Relaxed structures from a DFT study of an O vacancy near the interface of orthorhombic Hf0.5Zr0.5O2(100) on amorphous Al2O3

They can include metastable forms and reference structures, such as a clean host or a free molecule. Learned potentials proposed many of the starting structures, and made any amorphous part.

A periodic cell (Al54Hf25O180Zr25, charge +1, net moment 1 μB), relaxed in r2SCAN:
284
Lattice="11.3069 0 0 0.0483 11.343 0 0 0 24.4208" pbc="T T T"
O 7.113 3.93 0.011
O 6.176 1.554 0.054
O 1.377 3.464 0.133
O 8.604 6.145 0.147
O 3.639 8.232 0.1
O 7.517 8.765 0.141
O 4.717 4.512 0.249
O 10.085 10.12 0.367
O 9.038 2.189 0.528
O 11.118 6.47 0.522
O 1.873 11.037 0.451
Zr 6.566 11.066 0.931
Zr 1.916 1.727 1.111
Zr 8.874 4.261 1.129
Zr 4.156 6.414 1.064
Zr 11.064 8.344 1.214
Hf 5.559 3.019 1.441
Hf 1.081 5.105 1.424
Hf 3.125 9.717 1.428
Hf 9.93 0.648 1.548
Hf 7.552 7.245 1.511
O 3.801 1.814 1.747
O 4.995 10.339 2.038
O 8.22 10.989 1.971
O 10.66 4.059 2.071
O 1.516 8.578 2.068
O 5.923 6.267 2.29
O 9.43 7.934 2.418
O 0.456 1.14 2.479
O 7.321 3.413 2.544
O 2.817 5.661 2.533
O 6.095 1.203 2.699
O 1.656 3.404 2.749
O 8.37 5.681 2.782
O 3.857 8.052 2.75
O 10.602 10.266 2.852
O 0.387 6.389 3.116
O 7.07 8.656 3.058
O 2.642 10.906 3.11
O 9.422 1.766 3.226
O 4.891 3.942 3.185
Zr 4.353 0.616 3.668
Zr 8.847 9.656 3.741
Zr 11.168 2.894 3.78
Zr 2.125 7.417 3.82
Zr 6.62 5.093 3.851
Hf 7.577 1.825 4.079
Hf 3.094 4.074 4.11
Hf 9.896 6.342 4.084
Hf 5.365 8.509 4.118
Hf 0.822 10.888 4.11
O 3.195 1.997 4.579
O 7.759 11.117 4.623
O 10.011 4.323 4.661
O 5.454 6.556 4.745
O 0.967 8.854 4.661
O 4.753 10.322 4.968
O 0.159 1.264 5.125
O 2.419 5.803 5.138
O 9.227 8.075 5.087
O 6.939 3.508 5.185
O 5.803 1.27 5.363
O 1.328 3.532 5.392
O 8.1 5.809 5.38
O 3.574 8.079 5.415
O 10.375 10.351 5.43
O 8.848 2.007 5.836
O 4.34 4.249 5.841
O 11.136 6.548 5.817
O 6.654 8.809 5.8
O 2.13 11.07 5.82
Zr 1.961 1.773 6.407
Zr 8.752 4.062 6.431
Zr 11.011 8.611 6.421
Zr 6.515 10.872 6.37
Zr 4.227 6.318 6.461
Hf 9.981 0.597 6.733
Hf 5.503 2.839 6.749
Hf 0.967 5.118 6.735
Hf 7.78 7.387 6.736
Hf 3.25 9.66 6.743
O 3.791 1.689 7.287
O 10.593 3.955 7.296
O 6.092 6.234 7.271
O 1.543 8.56 7.301
O 8.319 10.795 7.3
O 0.468 1.082 7.732
O 2.73 5.626 7.734
O 5.039 10.18 7.745
O 7.268 3.384 7.777
O 9.532 7.925 7.774
O 6.153 1.123 8.035
O 8.463 5.645 8.001
O 3.902 7.926 8.027
O 10.653 10.181 8.036
O 1.618 3.362 8.054
O 9.408 1.738 8.488
O 4.899 3.959 8.485
O 0.38 6.266 8.455
O 7.166 8.493 8.455
O 2.689 10.772 8.498
Zr 4.392 0.552 9.047
Zr 6.631 5.133 9.037
Zr 2.122 7.362 9.04
Zr 11.116 2.841 9.068
Zr 8.846 9.696 9.097
Hf 0.83 10.802 9.306
Hf 7.609 1.833 9.428
Hf 3.104 3.981 9.38
Hf 9.895 6.372 9.372
Hf 5.393 8.547 9.417
O 5.375 6.515 9.84
O 3.193 1.938 9.932
O 0.931 8.793 9.919
O 10.068 4.345 9.997
O 7.716 11.158 9.972
O 0.197 1.171 10.315
O 2.44 5.705 10.262
O 7.004 3.561 10.377
O 9.308 8.097 10.428
O 4.748 10.303 10.497
O 8.066 5.872 10.561
O 10.305 10.425 10.64
O 5.736 1.325 10.718
O 1.313 3.457 10.734
O 3.524 8.038 10.682
O 6.799 8.88 11.008
O 8.891 2.005 11.171
O 4.361 4.213 11.219
O 11.13 6.591 11.19
O 2.112 10.895 11.192
Zr 1.884 1.533 11.552
Zr 8.629 4.152 11.677
Zr 4.109 6.255 11.662
Zr 11.066 8.749 11.665
Zr 6.519 10.85 11.714
Hf 0.813 5.039 11.905
Hf 7.891 7.412 11.979
Hf 3.393 9.525 12.121
Hf 10.008 0.605 12.185
Hf 5.35 2.728 12.213
O 5.914 6.838 12.349
O 10.458 4.111 12.665
O 8.446 10.675 12.715
O 3.434 1.97 12.766
O 2.357 5.921 12.754
O 1.513 8.532 12.798
O 0.387 1.629 12.951
O 7.099 3.394 12.986
O 8.331 5.711 13.12
O 9.684 8.085 13.147
O 11.12 10.355 13.125
O 6.122 0.919 13.223
O 5.206 9.792 13.18
O 3.819 7.703 13.45
O 7.392 8.262 13.846
O 9.415 1.976 13.926
O 1.368 3.869 13.921
Al 5.629 7.809 13.899
O 2.871 10.454 13.9
Al 10.964 2.972 13.962
O 4.419 3.825 14.115
Al 2.109 7.166 14.063
Al 8.676 9.515 14.098
Al 2.906 2.911 14.185
Al 1.203 9.927 14.205
Al 7.91 2.741 14.388
O 0.319 6.375 14.478
Al 7.684 5.763 14.762
O 5.933 6.102 14.801
Al 10.193 7.367 14.759
Al 6.403 0.352 14.858
Al 4.213 9.965 15.013
Al 4.483 5.183 15.199
O 1.581 8.437 15.298
O 7.786 10.576 15.277
O 8.074 4.16 15.439
Al 0.966 4.963 15.412
O 2.763 5.823 15.372
O 10.037 9.068 15.418
O 6.967 1.844 15.524
O 5.271 8.545 15.492
O 2.38 2.108 15.557
O 10.799 3.879 15.596
O 0.775 10.995 15.644
O 8.931 6.613 15.751
O 5.062 11.339 15.812
Al 1.675 0.914 16.507
O 3.232 9.957 16.531
Al 11.015 9.985 16.599
Al 9.365 4.021 16.663
O 4.457 4.888 16.951
Al 6.122 8.165 16.995
Al 2.209 8.656 16.956
Al 8.211 10.328 16.976
Al 7.312 2.014 17.217
O 1.164 5.236 17.23
O 9.065 2.357 17.266
O 7.86 8.65 17.337
O 6.647 6.478 17.425
Al 2.926 5.671 17.459
O 9.817 10.934 17.458
Al 4.339 11.018 17.495
O 0.485 1.432 17.737
Al 8.553 6.902 17.677
O 7.298 0.318 17.776
O 3.093 7.394 17.769
O 0.716 9.187 17.821
O 2.794 0.653 17.867
Al 5.942 4.88 17.915
O 5.348 9.44 17.917
O 6.435 3.223 17.993
O 8.956 5.094 18.003
Al 10.127 1.248 18.159
O 10.327 7.159 18.266
Al 0.218 5.862 18.603
O 5.045 0.281 19.033
Al 1.644 1.112 19.174
O 3.105 5.364 19.288
Al 0.039 8.348 19.308
Al 6.885 0.108 19.487
O 1.211 7.011 19.498
Al 4.978 9.26 19.596
O 5.84 4.987 19.678
O 7.965 6.836 19.726
Al 3.054 7.257 19.744
O 10.158 2.093 19.758
O 1.65 2.861 19.752
O 10.828 4.739 19.77
O 3.2 9.227 19.819
O 4.976 7.522 19.882
Al 9.02 5.148 19.956
O 0.521 11.207 19.967
O 8.71 0.159 20.095
O 9.824 8.923 20.135
Al 3.031 3.904 20.232
O 4.422 2.85 20.295
O 8.104 3.703 20.32
O 6.762 1.633 20.394
Al 0.043 3.198 20.392
Al 6.246 3.396 20.408
Al 6.289 6.499 20.353
O 6.398 10.014 20.371
O 2.75 0.569 20.529
Al 4.435 1.101 20.46
Al 8.566 1.969 20.646
Al 10.232 10.619 20.645
Al 2.038 10.261 20.726
O 0.819 8.957 20.976
Al 8.896 7.717 21.126
O 9.312 6.019 21.565
O 3.042 7.191 21.804
O 2.497 4.325 21.926
O 4.981 0.318 22.009
O 0.169 2.772 22.106
O 6.394 6.298 22.095
O 7.748 8.718 22.055
Al 6.324 10.33 22.105
O 6.163 3.559 22.243
O 8.694 2.079 22.42
Al 0.282 8.132 22.417
O 2.776 10.104 22.404
O 10.3 10.594 22.398
O 0.466 6.373 22.454
Al 2.129 5.926 22.648
O 5.305 8.957 22.632
Al 3.598 8.569 22.783
Al 1.748 3.018 22.882
O 9.88 8.016 22.925
Al 3.575 0.168 23.106
Al 6.598 7.812 23.137
Al 7.185 2.495 23.305
Al 10.05 6.023 23.286
O 7.467 10.906 23.346
O 2.711 1.656 23.364
Al 10.154 2.484 23.421
Al 6.05 5.002 23.399
Al 8.867 9.61 23.381
O 10.022 4.246 23.764
O 0.83 8.973 23.838
Al 0.243 10.71 23.783
O 11.175 1.123 24.215
O 2.431 5.886 24.382
O 5.944 6.71 24.365

A periodic cell (Al54Hf25O180Zr25, charge +1, net moment 1 μB), relaxed in r2SCAN:
284
Lattice="11.3069 0 0 0.0483 11.343 0 0 0 24.4208" pbc="T T T"
O 6.217 1.558 0.081
O 1.364 3.478 0.141
O 3.669 8.218 0.082
O 4.736 4.486 0.25
O 8.609 6.158 0.161
O 7.441 8.775 0.154
O 9.942 10.226 0.317
O 2.597 11.196 0.401
O 9.148 2.217 0.519
O 11.165 6.489 0.583
Zr 4.178 6.383 1.049
Zr 6.546 11.07 0.96
Zr 2.014 1.764 1.1
Zr 8.899 4.29 1.129
Zr 11.015 8.419 1.115
Hf 1.101 5.114 1.436
Hf 5.608 3.034 1.47
Hf 7.556 7.252 1.517
Hf 3.236 9.646 1.504
Hf 9.95 0.659 1.563
O 3.86 1.892 1.817
O 1.517 8.575 1.995
O 8.233 10.996 2.011
O 10.678 4.062 2.07
O 5.067 10.281 2.238
O 5.956 6.221 2.257
O 0.517 1.119 2.415
O 9.464 7.959 2.383
O 7.378 3.415 2.546
O 2.847 5.641 2.519
O 6.116 1.215 2.715
O 1.683 3.399 2.755
O 8.401 5.7 2.791
O 3.89 7.99 2.762
O 10.643 10.259 2.801
O 7.113 8.613 3.097
O 2.673 10.878 3.139
O 9.464 1.754 3.238
O 4.94 3.96 3.216
O 0.431 6.324 3.174
Zr 4.384 0.627 3.705
Zr 8.875 9.668 3.728
Zr 11.2 2.903 3.775
Zr 2.123 7.407 3.805
Zr 6.646 5.117 3.869
Hf 7.607 1.825 4.086
Hf 3.125 4.078 4.108
Hf 9.926 6.338 4.09
Hf 5.38 8.573 4.125
Hf 0.85 10.882 4.095
O 3.214 2.005 4.599
O 0.97 8.847 4.638
O 7.769 11.112 4.638
O 10.036 4.317 4.665
O 5.493 6.594 4.731
O 4.748 10.351 5.047
O 0.19 1.267 5.101
O 2.454 5.811 5.131
O 9.248 8.077 5.078
O 6.969 3.513 5.183
O 5.828 1.282 5.368
O 1.35 3.541 5.394
O 8.133 5.811 5.391
O 3.586 8.098 5.402
O 10.388 10.359 5.403
O 8.87 2.006 5.838
O 4.37 4.266 5.842
O 11.154 6.552 5.832
O 6.659 8.824 5.816
O 2.127 11.065 5.829
Zr 1.976 1.774 6.407
Zr 8.771 4.064 6.437
Zr 4.246 6.339 6.443
Zr 11.026 8.616 6.413
Zr 6.533 10.885 6.391
Hf 10.001 0.595 6.726
Hf 0.989 5.122 6.736
Hf 7.791 7.394 6.732
Hf 3.275 9.67 6.746
Hf 5.519 2.85 6.751
O 3.809 1.69 7.29
O 10.613 3.961 7.3
O 6.109 6.234 7.264
O 1.558 8.561 7.291
O 8.342 10.8 7.307
O 0.477 1.089 7.725
O 2.752 5.634 7.726
O 7.282 3.388 7.773
O 9.546 7.931 7.767
O 5.063 10.181 7.779
O 6.17 1.128 8.037
O 8.477 5.648 8.004
O 3.919 7.932 8.018
O 10.672 10.183 8.023
O 1.637 3.364 8.055
O 9.421 1.742 8.486
O 4.913 3.955 8.492
O 0.396 6.263 8.462
O 7.181 8.49 8.462
O 2.703 10.78 8.501
Zr 6.642 5.139 9.034
Zr 2.137 7.364 9.031
Zr 4.408 0.559 9.054
Zr 11.13 2.844 9.065
Zr 8.861 9.696 9.093
Hf 0.844 10.798 9.301
Hf 7.625 1.834 9.428
Hf 3.118 3.983 9.38
Hf 9.907 6.371 9.37
Hf 5.403 8.555 9.418
O 5.383 6.517 9.837
O 3.203 1.941 9.94
O 0.936 8.789 9.912
O 10.079 4.344 10.002
O 7.721 11.155 9.973
O 0.206 1.167 10.306
O 2.453 5.707 10.256
O 7.023 3.564 10.367
O 9.312 8.094 10.422
O 4.752 10.309 10.512
O 8.074 5.872 10.563
O 10.309 10.423 10.633
O 5.745 1.331 10.721
O 1.318 3.456 10.733
O 3.53 8.044 10.678
O 6.8 8.881 11.016
O 8.897 2.001 11.173
O 4.367 4.211 11.227
O 11.134 6.588 11.193
O 2.114 10.889 11.194
Zr 1.884 1.529 11.546
Zr 8.63 4.149 11.674
Zr 4.109 6.257 11.657
Zr 11.068 8.743 11.657
Zr 6.522 10.851 11.714
Hf 0.809 5.03 11.906
Hf 7.888 7.407 11.976
Hf 3.398 9.523 12.127
Hf 10.009 0.596 12.184
Hf 5.337 2.72 12.226
O 5.912 6.836 12.349
O 10.454 4.102 12.67
O 8.444 10.673 12.72
O 3.424 1.955 12.777
O 2.357 5.913 12.751
O 1.512 8.524 12.794
O 0.385 1.622 12.947
O 7.093 3.387 12.986
O 8.328 5.701 13.123
O 9.673 8.078 13.129
O 11.12 10.346 13.116
O 6.105 0.913 13.224
O 5.207 9.787 13.197
O 3.815 7.697 13.447
O 7.385 8.251 13.85
O 9.414 1.96 13.928
O 1.359 3.868 13.915
Al 5.624 7.806 13.903
O 2.865 10.445 13.907
Al 10.961 2.958 13.963
O 4.404 3.799 14.128
Al 2.104 7.16 14.055
Al 8.658 9.508 14.099
Al 2.884 2.895 14.193
Al 1.195 9.919 14.202
Al 7.907 2.724 14.383
O 0.305 6.365 14.471
Al 10.174 7.353 14.734
Al 7.672 5.733 14.76
O 5.922 6.082 14.792
Al 6.372 0.341 14.859
Al 4.196 9.958 15.03
Al 4.469 5.171 15.19
O 1.576 8.429 15.291
O 7.748 10.558 15.274
O 8.079 4.135 15.449
Al 0.949 4.954 15.408
O 2.752 5.818 15.37
O 10.019 9.05 15.396
O 6.953 1.834 15.514
O 5.248 8.529 15.506
O 2.316 2.115 15.565
O 10.796 3.851 15.605
O 0.751 10.984 15.637
O 8.916 6.602 15.739
O 4.984 0.001 15.823
Al 1.61 0.92 16.517
O 3.215 9.956 16.549
Al 10.971 9.985 16.581
Al 9.367 3.962 16.682
O 4.433 4.868 16.94
Al 6.085 8.147 17.017
Al 2.183 8.659 16.951
Al 8.146 10.309 16.978
Al 7.284 1.995 17.208
O 1.147 5.252 17.224
O 9.031 2.316 17.316
O 7.83 8.621 17.334
Al 2.913 5.681 17.435
O 6.625 6.444 17.401
O 9.756 10.9 17.434
Al 4.303 11.023 17.513
Al 8.538 6.869 17.617
O 3.088 7.403 17.75
O 7.195 0.297 17.757
O 0.401 1.388 17.752
O 0.682 9.188 17.804
O 2.756 0.673 17.866
Al 5.915 4.853 17.902
O 5.355 9.458 17.937
O 6.413 3.2 18.003
O 8.97 5.073 17.996
Al 10.041 1.178 18.269
O 10.297 7.152 18.281
Al 0.222 5.884 18.602
O 4.976 0.234 19.121
Al 1.578 1.123 19.16
O 3.085 5.389 19.267
Al 11.326 8.363 19.294
Al 6.846 0.143 19.489
O 1.206 7.054 19.489
Al 4.983 9.321 19.627
O 1.643 2.888 19.717
O 5.772 4.965 19.662
O 7.897 6.793 19.669
Al 3.053 7.287 19.718
O 10.169 2.186 19.791
O 10.842 4.793 19.801
O 3.18 9.245 19.801
O 8.765 0.269 19.87
Al 9.038 5.178 19.95
O 4.975 7.559 19.858
O 0.446 11.21 19.944
O 9.768 8.952 20.046
Al 3.022 3.928 20.207
O 4.393 2.843 20.296
Al 6.225 6.47 20.336
O 6.793 1.652 20.412
Al 0.07 3.254 20.407
Al 6.215 3.393 20.416
O 8.08 3.775 20.355
O 2.644 0.583 20.528
Al 4.314 1.105 20.51
O 6.436 10.061 20.45
Al 10.159 10.627 20.545
Al 8.578 2.051 20.638
Al 2.021 10.258 20.74
Al 8.803 7.731 20.91
O 0.745 8.997 21.002
O 9.381 6.181 21.54
O 3.051 7.218 21.778
O 2.47 4.383 21.887
O 4.875 0.385 22.062
O 0.193 2.814 22.114
O 6.374 6.254 22.064
O 7.857 8.578 22.09
O 6.144 3.535 22.247
Al 6.168 10.443 22.172
O 10.041 10.581 22.28
O 8.719 2.096 22.419
O 2.841 10.1 22.367
O 0.487 6.483 22.508
Al 0.285 8.227 22.503
O 5.336 8.912 22.547
Al 2.137 5.973 22.635
Al 3.635 8.573 22.768
Al 1.768 3.085 22.886
Al 6.602 7.774 23.102
Al 3.479 0.173 23.244
O 2.779 1.776 23.324
Al 7.188 2.488 23.295
Al 10.064 6.115 23.329
O 9.996 8.074 23.336
O 7.41 10.893 23.331
Al 10.191 2.547 23.415
Al 6.053 4.98 23.397
Al 8.746 9.561 23.401
Al 11.198 10.776 23.578
O 10.037 4.311 23.736
O 0.847 9.301 23.806
O 11.268 1.081 24.159
O 5.955 6.68 24.334
O 7.152 3.924 24.415
O 2.458 5.876 24.363

A periodic cell (Al54Hf25O180Zr25, charge -1, net moment 1 μB), relaxed in r2SCAN:
284
Lattice="11.3069 0 0 0.0483 11.343 0 0 0 24.4208" pbc="T T T"
O 7.113 3.957 0.035
O 6.162 1.594 0.063
O 1.405 3.418 0.149
O 3.643 8.208 0.106
O 7.539 8.692 0.103
O 4.699 4.493 0.224
O 8.626 6.117 0.154
O 10.082 10.084 0.369
O 8.972 2.171 0.483
O 11.133 6.45 0.507
O 1.764 10.987 0.539
Zr 6.449 11.121 0.942
Zr 1.925 1.664 1.129
Zr 8.874 4.252 1.144
Zr 4.154 6.408 1.058
Zr 11.099 8.324 1.218
Hf 1.089 5.075 1.414
Hf 3.215 9.755 1.419
Hf 9.889 0.624 1.537
Hf 5.55 3.054 1.455
Hf 7.56 7.222 1.5
O 3.804 1.827 1.791
O 8.182 10.948 1.939
O 1.551 8.579 2.047
O 10.666 4.032 2.051
O 5.941 6.184 2.232
O 5.057 10.267 2.285
O 9.447 7.926 2.411
O 0.425 1.147 2.485
O 2.813 5.646 2.522
O 7.321 3.419 2.552
O 6.088 1.221 2.69
O 3.879 8.018 2.727
O 1.649 3.401 2.77
O 8.382 5.676 2.789
O 10.586 10.278 2.846
O 0.386 6.396 3.094
O 7.088 8.581 3.075
O 2.652 10.943 3.107
O 9.403 1.767 3.201
O 4.888 3.945 3.208
Zr 4.358 0.647 3.702
Zr 8.823 9.663 3.715
Zr 11.163 2.893 3.781
Zr 2.13 7.435 3.79
Zr 6.61 5.129 3.869
Hf 7.572 1.848 4.076
Hf 3.086 4.09 4.116
Hf 9.898 6.368 4.078
Hf 5.344 8.621 4.089
Hf 0.817 10.903 4.094
O 3.19 2.021 4.606
O 10.012 4.338 4.646
O 0.956 8.863 4.632
O 7.735 11.125 4.603
O 5.454 6.616 4.697
O 0.161 1.28 5.122
O 2.423 5.827 5.123
O 9.227 8.099 5.083
O 4.719 10.378 5.056
O 6.949 3.532 5.181
O 5.809 1.303 5.352
O 1.329 3.55 5.403
O 8.107 5.835 5.38
O 3.569 8.123 5.384
O 10.382 10.373 5.418
O 8.857 2.023 5.817
O 4.359 4.289 5.834
O 11.139 6.564 5.807
O 6.644 8.844 5.789
O 2.11 11.08 5.82
Zr 1.974 1.786 6.421
Zr 8.76 4.085 6.424
Zr 4.233 6.362 6.427
Zr 11.019 8.635 6.408
Zr 6.524 10.907 6.388
Hf 9.998 0.615 6.724
Hf 0.975 5.143 6.732
Hf 7.776 7.426 6.725
Hf 3.262 9.693 6.748
Hf 5.505 2.863 6.753
O 6.095 6.258 7.247
O 3.806 1.709 7.291
O 10.6 3.981 7.29
O 1.552 8.564 7.28
O 8.345 10.805 7.274
O 0.474 1.108 7.731
O 2.741 5.66 7.711
O 7.272 3.416 7.759
O 9.54 7.946 7.762
O 5.063 10.191 7.776
O 6.195 1.142 8.003
O 8.468 5.672 7.996
O 3.912 7.95 8.01
O 10.673 10.202 8.022
O 1.629 3.387 8.058
O 7.166 8.516 8.448
O 9.415 1.778 8.465
O 4.907 3.978 8.488
O 0.383 6.28 8.452
O 2.687 10.781 8.491
Zr 6.637 5.162 9.024
Zr 2.135 7.369 9.026
Zr 4.436 0.542 9.073
Zr 11.125 2.859 9.065
Zr 8.863 9.72 9.087
Hf 0.845 10.807 9.309
Hf 7.625 1.854 9.414
Hf 3.12 3.967 9.395
Hf 9.897 6.399 9.367
Hf 5.39 8.574 9.422
O 5.377 6.534 9.834
O 3.189 1.94 9.949
O 0.922 8.787 9.903
O 7.767 11.191 9.941
O 10.082 4.374 9.998
O 2.443 5.702 10.249
O 0.193 1.185 10.302
O 7.044 3.596 10.344
O 9.302 8.118 10.429
O 8.07 5.898 10.557
O 4.649 10.294 10.554
O 10.323 10.433 10.639
O 5.734 1.394 10.7
O 1.305 3.463 10.734
O 3.506 8.03 10.681
O 6.784 8.896 11
O 8.911 2.036 11.162
O 4.364 4.222 11.231
O 11.128 6.606 11.188
O 2.062 10.878 11.218
Zr 1.881 1.527 11.544
Zr 8.628 4.167 11.663
Zr 4.102 6.261 11.659
Zr 11.072 8.76 11.659
Zr 6.491 10.866 11.664
Hf 0.8 5.042 11.891
Hf 7.882 7.429 11.975
Hf 3.401 9.526 12.137
Hf 10 0.605 12.175
Hf 5.331 2.708 12.236
O 5.908 6.859 12.35
O 10.452 4.125 12.671
O 2.341 5.921 12.748
O 8.458 10.689 12.716
O 3.413 1.973 12.784
O 1.504 8.527 12.811
O 0.376 1.635 12.948
O 7.095 3.398 12.974
O 8.324 5.72 13.118
O 9.681 8.088 13.139
O 11.115 10.356 13.132
O 6.066 0.934 13.219
O 5.197 9.766 13.265
O 3.811 7.684 13.457
O 9.413 1.98 13.924
O 1.356 3.878 13.924
Al 5.625 7.832 13.904
O 7.395 8.26 13.854
O 2.862 10.461 13.915
Al 10.958 2.973 13.956
O 4.395 3.825 14.141
Al 2.098 7.164 14.062
Al 8.673 9.524 14.082
Al 2.882 2.913 14.195
Al 1.199 9.926 14.203
Al 7.904 2.736 14.372
O 0.304 6.376 14.492
Al 10.172 7.363 14.75
Al 6.385 0.327 14.829
Al 7.678 5.75 14.759
O 5.931 6.091 14.802
Al 4.216 9.954 15.017
Al 4.47 5.194 15.203
O 1.578 8.434 15.304
O 7.77 10.558 15.271
O 8.079 4.145 15.438
Al 0.954 4.961 15.416
O 2.749 5.828 15.379
O 10.027 9.058 15.416
O 6.979 1.813 15.498
O 5.254 8.512 15.524
O 2.337 2.126 15.572
O 10.796 3.865 15.605
O 0.766 10.987 15.646
O 8.917 6.607 15.752
O 5.063 11.33 15.825
Al 1.646 0.914 16.513
O 3.236 9.946 16.542
Al 11.007 9.973 16.595
Al 9.363 3.982 16.673
O 4.442 4.895 16.958
Al 6.109 8.147 17.021
Al 2.208 8.651 16.957
Al 8.195 10.307 16.966
Al 7.308 1.986 17.192
O 1.159 5.233 17.238
O 9.059 2.323 17.296
O 7.849 8.631 17.344
O 6.645 6.457 17.442
O 9.799 10.904 17.449
Al 2.917 5.672 17.472
Al 4.334 11.014 17.507
Al 8.556 6.887 17.674
O 7.272 0.295 17.761
O 0.451 1.394 17.754
O 3.087 7.393 17.783
O 0.716 9.186 17.821
O 2.782 0.652 17.858
O 6.428 3.212 17.931
Al 5.932 4.858 17.914
O 5.346 9.434 17.941
O 8.983 5.081 18.001
Al 10.094 1.195 18.226
O 10.329 7.162 18.263
Al 0.213 5.864 18.605
O 5.031 0.285 19.052
Al 1.628 1.096 19.171
O 3.103 5.357 19.303
Al 0.045 8.354 19.311
Al 6.873 0.114 19.476
O 1.211 7.012 19.5
Al 4.994 9.25 19.627
O 1.663 2.86 19.734
O 5.838 4.952 19.68
O 7.979 6.816 19.724
O 10.182 2.129 19.778
O 10.845 4.747 19.788
Al 3.057 7.256 19.764
O 4.991 7.502 19.87
O 3.216 9.219 19.858
O 8.765 0.186 20.006
Al 9.032 5.142 19.959
O 0.506 11.197 19.973
O 9.827 8.914 20.138
Al 3.045 3.887 20.238
O 4.434 2.829 20.33
O 8.102 3.709 20.313
Al 6.301 6.472 20.341
O 6.798 1.633 20.38
Al 0.076 3.21 20.413
O 6.425 10.022 20.374
O 2.724 0.566 20.513
Al 4.403 1.073 20.5
Al 6.253 3.379 20.455
Al 8.585 1.985 20.632
Al 10.234 10.606 20.656
Al 2.056 10.266 20.777
O 0.827 8.956 20.982
Al 8.91 7.702 21.142
O 9.315 5.995 21.571
O 3.04 7.177 21.808
O 2.521 4.288 21.939
O 4.985 0.295 22.01
O 7.753 8.707 22.042
O 0.217 2.754 22.118
O 6.414 6.263 22.078
Al 6.31 10.318 22.121
O 6.209 3.53 22.273
O 8.725 2.071 22.399
O 0.474 6.345 22.438
Al 0.288 8.105 22.408
O 2.795 10.119 22.442
O 10.283 10.584 22.407
Al 2.136 5.897 22.645
O 5.304 8.897 22.558
Al 3.594 8.57 22.796
Al 1.805 2.953 22.907
O 9.882 7.99 22.898
Al 6.6 7.786 23.113
Al 3.722 0.083 23.312
Al 10.062 6 23.29
O 2.738 1.574 23.41
Al 7.263 2.494 23.37
Al 10.177 2.469 23.412
Al 6.049 4.987 23.401
Al 8.851 9.588 23.4
O 7.446 10.886 23.376
O 10.034 4.223 23.765
O 0.824 8.942 23.825
Al 0.243 10.686 23.807
O 11.142 1.108 24.22
O 5.93 6.691 24.335
O 2.429 5.86 24.375
